cubic HfN [Fm-3m], Ni diffusion via vacancies, N-site species + V_N pair, chemical-potential range cut off by elemental precipitation or spontaneous vacancies, stability against other compounds not imposed | RPBE on r2SCAN geometries (remark: the same calculation in r2SCAN missed its lab check; diffusion in real samples may be far faster) | diffusion activation energy at the equilibrium vacancy concentration under Hf-rich conditions 2.96 eV | diffusion activation energy at the equilibrium vacancy concentration under N-rich conditions 3.73 eV
cubic TiN [Fm-3m], Cu diffusion via vacancies, N-site species + V_N pair, chemical-potential range cut off by elemental precipitation or spontaneous vacancies, stability against other compounds not imposed | r²SCAN (remark: this method missed its lab check; diffusion in real samples may be far faster) | diffusion activation energy at the equilibrium vacancy concentration under Ti-rich conditions 2.87 eV | diffusion activation energy at the equilibrium vacancy concentration under N-rich conditions 5.08 eV
tetragonal Ti2N [P42/mnm], Ta diffusion via vacancies, Ti-site species + V_Ti pair, chemical-potential range cut off by elemental precipitation or spontaneous vacancies, stability against other compounds not imposed | PBEsol on r2SCAN geometries (remark: the same calculation in r2SCAN missed its lab check; diffusion in real samples may be far faster) | diffusion activation energy at the equilibrium vacancy concentration under Ti-rich conditions 7.00 eV | diffusion activation energy at the equilibrium vacancy concentration under N-rich conditions 4.79 eV
tetragonal TiAl3 [I4/mmm], Pt diffusion via vacancies, Al-site species + V_Al pair, chemical-potential range cut off by elemental precipitation or spontaneous vacancies, stability against other compounds not imposed | r²SCAN (remark: this method missed its lab check; an upper bound; diffusion in real samples may be far faster) | diffusion activation energy at the equilibrium vacancy concentration under Ti-rich conditions 3.14 eV | diffusion activation energy at the equilibrium vacancy concentration under Al-rich conditions 3.72 eV
Ta4N3 [I4/mmm], Cu migration by the vacancy mechanism, an ordered alloy, on Ta's site, paired with a vacancy of Ta, rich limits set by the pure elements or spontaneous vacancies, ignoring other compounds | PBEsol on r2SCAN geometries (remark: the same calculation in r2SCAN missed its lab check; diffusion in real samples may be far faster) | diffusion activation energy at the equilibrium vacancy concentration under Ta-rich conditions 4.83 eV | diffusion activation energy at the equilibrium vacancy concentration under N-rich conditions 3.83 eV
cubic NiAl [Pm-3m], Rh diffusion via vacancies, Ni-site species + V_Ni pair, chemical-potential range cut off by elemental precipitation or spontaneous vacancies, stability against other compounds not imposed | optB86b-vdW on r2SCAN geometries (remark: the same calculation in r2SCAN missed its lab check; diffusion in real samples may be far faster) | diffusion activation energy at the equilibrium vacancy concentration under Ni-rich conditions 3.97 eV | diffusion activation energy at the equilibrium vacancy concentration under Al-rich conditions 2.90 eV
W [Im-3m], Cu migration by the vacancy mechanism, on W's site, paired with a vacancy of W | PBEsol on r2SCAN geometries (remark: the same calculation in r2SCAN missed its lab check on differences between solutes) | diffusion activation energy at the equilibrium vacancy concentration 4.99 eV | Q at fixed vacancy concentration 1.57 eV
tetragonal MoSi2 [I4/mmm], Ag diffusion via vacancies, Si-site species + V_Si pair, chemical-potential range cut off by elemental precipitation or spontaneous vacancies, stability against other compounds not imposed | optB86b-vdW on r2SCAN geometries (remark: the same calculation in r2SCAN missed its lab check; may not be converged with the cell's size; diffusion in real samples may be far faster) | diffusion activation energy at the equilibrium vacancy concentration under Mo-rich conditions 2.51 eV | diffusion activation energy at the equilibrium vacancy concentration under Si-rich conditions 3.20 eV
hexagonal Ti2AlC [P63/mmc], Ru diffusion via vacancies, occupying the Al lattice site, associated with a missing Al atom | PBEsol on r2SCAN geometries (remark: the same calculation in r2SCAN missed its lab check; a lower path may be missing; diffusion in real samples may be far faster) | activation energy of diffusion with equilibrium vacancies, referenced to bulk Al 3.59 eV
hexagonal Os [P63/mmc], Co diffusion via vacancies, occupying the Os lattice site, associated with a missing Os atom | r²SCAN (remark: this method missed its lab check on differences between solutes) | diffusion activation energy at the equilibrium vacancy concentration 5.98 eV | Q at fixed vacancy concentration 2.71 eV
cubic Al3Sc [Pm-3m], Si diffusion via vacancies, Al-site species + V_Al pair, chemical-potential range cut off by elemental precipitation or spontaneous vacancies, stability against other compounds not imposed | optB86b-vdW on r2SCAN geometries (remark: the same calculation in r2SCAN missed its lab check; diffusion in real samples may be far faster) | diffusion activation energy at the equilibrium vacancy concentration under Al-rich conditions 2.30 eV | diffusion activation energy at the equilibrium vacancy concentration under Sc-rich conditions 1.66 eV
Ir [Fm-3m], W migration by the vacancy mechanism, on Ir's site, paired with a vacancy of Ir | optB86b-vdW on r2SCAN geometries (remark: the same calculation in r2SCAN missed its lab check on differences between solutes) | diffusion activation energy at the equilibrium vacancy concentration 4.85 eV | Q at fixed vacancy concentration 3.10 eV
hexagonal TaN [P-6m2], Ag diffusion via vacancies, N-site species + V_N pair, chemical-potential range cut off by elemental precipitation or spontaneous vacancies, stability against other compounds not imposed | optB86b-vdW on r2SCAN geometries (remark: the same calculation in r2SCAN missed its lab check; may not be converged with the cell's size; an upper bound; diffusion in real samples may be far faster) | diffusion activation energy at the equilibrium vacancy concentration under Ta-rich conditions 4.94 eV | diffusion activation energy at the equilibrium vacancy concentration under N-rich conditions 7.61 eV
cubic CoSi2 [Fm-3m], Sn diffusion via vacancies, Si-site species + V_Si pair, chemical-potential range cut off by elemental precipitation or spontaneous vacancies, stability against other compounds not imposed | RPBE on r2SCAN geometries (remark: the same calculation in r2SCAN missed its lab check; a structure wasn't relaxed in its final electronic state; diffusion in real samples may be far faster) | diffusion activation energy at the equilibrium vacancy concentration under Co-rich conditions 2.48 eV | diffusion activation energy at the equilibrium vacancy concentration under Si-rich conditions 3.09 eV
orthorhombic MoN [Pnma], Cu diffusion via vacancies, on the Mo site, paired with a V_Mo, axes b < c < a, rich limits from the pure elements or spontaneous vacancy formation, competing phases ignored | RPBE on r2SCAN geometries (remark: the same calculation in r2SCAN missed its lab check; the perfect host can distort, which makes this less sure; a structure wasn't relaxed in its final electronic state; diffusion in real samples may be far faster) | diffusion activation energy at the equilibrium vacancy concentration under Mo-rich conditions 2.79 eV | diffusion activation energy at the equilibrium vacancy concentration under N-rich conditions 2.35 eV
Mo [Im-3m], Na migration by the vacancy mechanism, on Mo's site, paired with a vacancy of Mo | r²SCAN (remark: this method missed its lab check on differences between solutes) | diffusion activation energy at the equilibrium vacancy concentration 4.16 eV | Q at fixed vacancy concentration 1.05 eV
cubic ZrN [Fm-3m], Ru diffusion via vacancies, N-site species + V_N pair, chemical-potential range cut off by elemental precipitation or spontaneous vacancies, stability against other compounds not imposed | RPBE on r2SCAN geometries (remark: the same calculation in r2SCAN missed its lab check; diffusion in real samples may be far faster) | diffusion activation energy at the equilibrium vacancy concentration under Zr-rich conditions 2.81 eV | diffusion activation energy at the equilibrium vacancy concentration under N-rich conditions 4.78 eV
Mo2N [I41/amd], Au migration by the vacancy mechanism, on Mo's site, paired with a vacancy of Mo, rich limits set by the pure elements or spontaneous vacancies, ignoring other compounds | optB86b-vdW on r2SCAN geometries (remark: the same calculation in r2SCAN missed its lab check; the host's order may not be its lowest; the perfect host can distort, which makes this less sure; may not be converged with the cell's size; diffusion in real samples may be far faster) | diffusion activation energy at the equilibrium vacancy concentration under Mo-rich conditions 2.71 eV | diffusion activation energy at the equilibrium vacancy concentration under N-rich conditions 2.46 eV
trigonal Ta2N [P-31m], Ru diffusion via vacancies, Ta-site species + V_Ta pair, chemical-potential range cut off by elemental precipitation or spontaneous vacancies, stability against other compounds not imposed | optB86b-vdW on r2SCAN geometries (remark: the same calculation in r2SCAN missed its lab check; diffusion in real samples may be far faster) | diffusion activation energy at the equilibrium vacancy concentration under Ta-rich conditions 5.42 eV | diffusion activation energy at the equilibrium vacancy concentration under N-rich conditions 3.87 eV
orthorhombic TiSi2 [Fddd], Pt diffusion via vacancies, Si-site species + V_Si pair, cell setting a < b < c, chemical-potential range cut off by elemental precipitation or spontaneous vacancies, stability against other compounds not imposed | PBEsol on r2SCAN geometries (remark: the same calculation in r2SCAN missed its lab check; an upper bound; diffusion in real samples may be far faster) | diffusion activation energy at the equilibrium vacancy concentration under Ti-rich conditions 2.18 eV | diffusion activation energy at the equilibrium vacancy concentration under Si-rich conditions 3.18 eV
cubic TaC [Fm-3m], Cu diffusion via vacancies, C-site species + V_C pair, chemical-potential range cut off by elemental precipitation or spontaneous vacancies, stability against other compounds not imposed | PBEsol on r2SCAN geometries (remark: the same calculation in r2SCAN missed its lab check; diffusion in real samples may be far faster) | diffusion activation energy at the equilibrium vacancy concentration under Ta-rich conditions 2.82 eV | diffusion activation energy at the equilibrium vacancy concentration under C-rich conditions 3.25 eV
cubic RuTi [Pm-3m], W diffusion via vacancies, Ru-site species + V_Ru pair, chemical-potential range cut off by elemental precipitation or spontaneous vacancies, stability against other compounds not imposed | PBEsol on r2SCAN geometries (remark: the same calculation in r2SCAN missed its lab check; an upper bound; diffusion in real samples may be far faster) | diffusion activation energy at the equilibrium vacancy concentration under Ru-rich conditions 7.00 eV | diffusion activation energy at the equilibrium vacancy concentration under Ti-rich conditions 5.49 eV
WSi2 [I4/mmm], Pt migration by the vacancy mechanism, on Si's site, paired with a vacancy of Si, rich limits set by the pure elements or spontaneous vacancies, ignoring other compounds | r²SCAN (remark: this method missed its lab check; may not be converged with the cell's size; diffusion in real samples may be far faster) | diffusion activation energy at the equilibrium vacancy concentration under W-rich conditions 2.31 eV | diffusion activation energy at the equilibrium vacancy concentration under Si-rich conditions 2.78 eV
hexagonal Ru [P63/mmc], Li diffusion via vacancies, occupying the Ru lattice site, associated with a missing Ru atom | PBEsol on r2SCAN geometries (remark: the same calculation in r2SCAN missed its lab check on differences between solutes) | diffusion activation energy at the equilibrium vacancy concentration 4.83 eV | Q at fixed vacancy concentration 1.79 eV